{"formula": "SiGeO4", "sg": "P1", "case": "at 6 GPa", "xc": "DD-PBE0+SOC", "calculated energy band gap [eV]": 8.58}
{"formula": "cesium lithium iridium bromide (Cs2LiIrBr6)", "sg": "No. 164", "xc": "PBEsol", "calculated Eg (direct) [eV]": 1.664}
{"formula": "HgCd4STe4", "sg": "R3m", "xc": "PET-MAD-S 1.6 (machine-learned potential)", "lowest q = 0 optical phonon frequency ν_opt (minus sign if imaginary) [cm-1]": 15.89}
{"formula": "Cd2SnPbAs4", "sg": "I-42m", "xc": "PBEsol", "elastic stiffness coefficient c33 [GPa]": 68.34, "elastic stiffness coefficient c44 [GPa]": 27.39, "polycrystalline Poisson's ratio ν (Hill average)": 0.331, "longitudinal wave velocity of the polycrystalline aggregate [km/s]": 3.566, "transverse elastic wave velocity in the polycrystal [km/s]": 1.791, "Debye temperature ΘD from the average sound velocity [K]": 195.4}